Computed values

In-Ga-Zn oxide (amorphous, 3:1:1 metal atomic ratio), O atom (bonded to 2 In and 1 Zn; 2.70 Å from the defect) at an O vacancy (charge +2; the missing O was bonded to 2 In and 2 Zn; nearest metals In at 2.2 Å, In at 2.3 Å, Zn at 2.4 Å, Zn at 2.8 Å and Zn at 3.0 Å) | DFT-r2SCAN (remark: such values missed their lab check; a learned potential made the glass) | ¹⁷O QCC (C_Q) -3.33 MHz | electric-field-gradient (EFG) asymmetry η 0.43
low-density amorphous InGaZnO4 (5.53 g/cm³), O atom (bonded to 1 Ga and 2 Zn at 1.84 to 1.95 Å), defect-free, quenched sample 8 | DFT-r2SCAN (remark: such values missed their lab check; a learned potential made the glass) | ¹⁷O QCC (C_Q) 5.61 MHz | electric-field-gradient (EFG) asymmetry η 0.42
amorphous In-Ga-Zn oxide (In:Ga:Zn = 1:3:2), O atom (bonded to 1 In, 1 Ga and 1 Zn; 3.51 Å from the defect) at interstitial H (charge -1; as H on metal; nearest metals Ga at 1.5 Å, Zn at 2.5 Å, In at 2.5 Å, Ga at 3.0 Å and Zn at 3.4 Å) | LAK on r²SCAN geometries (remark: such values missed their lab check; a learned potential made the glass; usually not the lowest form at this charge) | ¹⁷O QCC (C_Q) 4.47 MHz
In-Ga-Zn oxide (amorphous, 2:1:1 metal atomic ratio), O atom (neighbours Ga at 1.85 Å (which has 4 O), In at 2.10 Å (5 O), In at 2.17 Å (5 O); 2.63 Å from the defect) at an O vacancy holding one H (charge +1; as H on metal; the missing O was bonded to 2 In and 2 Zn; nearest metals Zn at 1.8 Å, Zn at 2.0 Å, In at 2.3 Å, In at 2.6 Å and Ga at 3.4 Å) | DFT-r2SCAN (remark: such values missed their lab check; a learned potential made the glass) | ¹⁷O QCC (C_Q) 6.12 MHz | electric-field-gradient (EFG) asymmetry η 0.46
In-Ga-Zn oxide (amorphous, 1:2:1 metal atomic ratio), O atom (bonded to 2 Ga and 1 Zn at 1.84 to 1.99 Å), defect-free, quenched sample 1 | DFT-r2SCAN (remark: such values missed their lab check; a learned potential made the glass) | ¹⁷O QCC (C_Q) 5.17 MHz | electric-field-gradient (EFG) asymmetry η 0.46
In-Ga-Zn oxide (amorphous, 2:2:1 metal atomic ratio), O atom (bonded to 2 In and 1 Ga at 1.83 to 2.17 Å), defect-free, quenched sample 6 | r²SCAN with semicore states (remark: such values missed their lab check; a learned potential made the glass) | ¹⁷O QCC (C_Q) 5.08 MHz
amorphous In-Ga-Zn oxide (In:Ga:Zn = 10:1:1), O atom (bonded to 4 In at 2.09 to 2.27 Å), defect-free, quenched sample 4 | DFT-r2SCAN (remark: such values missed their lab check; a learned potential made the glass) | ¹⁷O QCC (C_Q) -1.69 MHz | electric-field-gradient (EFG) asymmetry η 0.51
In-Ga-Zn oxide (amorphous, 3:1:2 metal atomic ratio), O atom (bonded to 2 In and 1 Ga; 3.85 Å from the defect) at interstitial H (charge +1; as a hydroxyl; nearest metals Ga at 2.7 Å, In at 2.8 Å, In at 2.8 Å, In at 2.8 Å and Zn at 2.9 Å) | LAK on r²SCAN geometries (remark: such values missed their lab check; a learned potential made the glass; includes a lasting rearrangement of the glass) | ¹⁷O QCC (C_Q) 3.54 MHz